Calculated properties

formula  system  functional  remark  result
α-cristobalite SiO2(101) slab terminated by 4.9 single Si–OH groups per nm² of surface  etch step (*O)3SiH + H2O(g) → (*O)3Si(OH) + H2(g) (H2O replacing H), cell area 1.63 nm²  HSE06-D3(BJ)//r2SCAN+rVV10 with a CCSD(T) cluster correction  not checked against measurements  E_ads of the reactant (negative if bound) -0.71 eV; net energy change from isolated reactants to isolated products -1.10 eV; final-state energy relative to the separated reactants (products still adsorbed) -1.17 eV; E_des of the gaseous product 0.07 eV
silicon (100) surface in the 2×1 reconstruction with one chlorine atom at each end of every dimer  etch step (*Si)2(*SiCl)SiCl + HCl(g) → (*Si)2SiCl2 + *SiHCl (HCl breaking the Si-Si dimer bond; biaxially strained by -2%), cell area 1.14 nm²  HSE06-D3(BJ)//r2SCAN+rVV10 with a ωB97M-V cluster correction  not checked against measurements  E_ads of the reactant (negative if bound) -0.16 eV; product energy relative to the separated reactants 0.09 eV